Calculated properties

orthorhombic lanthanum yttriate, -1.2% isotropic strain within the (001) plane by GGA-PBEsol => E(ε) − E(0) 3.158 meV/atom, avg. in-plane stress (+ = tension) -2.866 GPa
montroydite (mercury oxide), [100]–[001] shear strain: +2.25% by HSE06+D3 => E(ε) − E(0) 0.205 meV/atom, shear stress σ_s 0.174 GPa
L1₂-ordered Pt3Ag, +2.4% isotropic strain within the (001) plane by vdW-DF3-opt2 (remark: doubtful) => E(ε) − E(0) 9.057 meV/atom
Pb5CdS5Se (space group #156), +1% strain applied along the [0001] axis by r²SCAN => E(ε) − E(0) 0.453 meV/atom, applied uniaxial stress (σ > 0 for tension) 0.570 GPa
stannite Cu2HgGeS4 (space group #121), uniaxial ε_[110] = -2.25%, ε_⊥ = 0 by MACE-MPA-0 (machine-learned potential) => E(ε) − E(0) 3.628 meV/atom, applied uniaxial stress (σ > 0 for tension) -2.555 GPa
wurtzite MgSe (space group P63mc), +1.2% biaxial strain in the (11-20) plane by r2SCAN-L => E(ε) − E(0) 1.605 meV/atom, avg. in-plane stress (+ = tension) 0.937 GPa
Ga3Al2PAs4 (space group #160), uniaxial ε_[11-20] = -2.4%, ε_⊥ = 0 by GGA-PBEsol => E(ε) − E(0) 5.752 meV/atom, applied uniaxial stress (σ > 0 for tension) -3.528 GPa
Ga2Al4PNAs4 (space group Cm), +4.5% shear strain between [001] and [010] by GFN1-xTB (tight binding) => E(ε) − E(0) 4.630 meV/atom, shear stress σ_s 1.623 GPa
LiVTe2 (space group P63/mmc), -1% biaxial strain in the (0001) plane by LDA => E(ε) − E(0) 1.623 meV/atom, avg. in-plane stress (+ = tension) -1.307 GPa
Ga2NAs (space group #156), -1% isotropic strain within the (0001) plane by PET-MAD-S 1.6 (machine-learned potential) => E(ε) − E(0) 2.064 meV/atom, avg. in-plane stress (+ = tension) -2.018 GPa
B3As2Sb (space group #156), under biaxial strain of -2.25% in the (10-10) plane, other dimensions fixed by GGA-PBEsol => E(ε) − E(0) 17.12 meV/atom, avg. in-plane stress (+ = tension) -8.330 GPa
HfZrS4 (space group #164), +1.5% isotropic strain within the (0001) plane by LDA => E(ε) − E(0) 4.529 meV/atom, avg. in-plane stress (+ = tension) 2.467 GPa
In5GaAsPSb4 (space group #8), +1% strain applied along the [100] axis by r2SCAN+rVV10 => E(ε) − E(0) 0.483 meV/atom, applied uniaxial stress (σ > 0 for tension) 0.509 GPa
NiPt2Au9 (space group #12), under biaxial strain of +3% in the (001) plane, other dimensions fixed by PET-OMat-S (machine-learned potential) => E(ε) − E(0) 27.65 meV/atom, avg. in-plane stress (+ = tension) 7.884 GPa
cuprous nitride (space group #221), +3% strain applied along the [111] axis by AM05 => E(ε) − E(0) 2.036 meV/atom, applied uniaxial stress (σ > 0 for tension) 1.712 GPa
silver plumbite (space group #15), under biaxial strain of +2.4% in the (010) plane, other dimensions fixed by r²SCAN => E(ε) − E(0) 8.728 meV/atom, avg. in-plane stress (+ = tension) 3.125 GPa